Calculated properties

compound & case & theory & remark & net atomic charge on the attacked Mg (Bader) [e] & leaving O Bader charge [e] & net atomic charge of the molecule's attacking H from Bader analysis [e] & Bader effective charge of the H atom that undergoes transfer [e] \\
\hline
a-MgSiO₃ & reaction Mg-O + H2 → Mg-H + H-O of one molecule with one Mg-O bond, at one 2.01 Å bond picked for a low transition state, with the attacked Mg bonded to 4 O, and the leaving O to 1 Si and 3 Mg at angles of 88°, 91° and 122° to the bond, with the molecule beside it, before it reacts & r²SCAN+rVV10 & a learned potential made the glass & 1.68 & -1.65 & -0.04 & 0.01 \\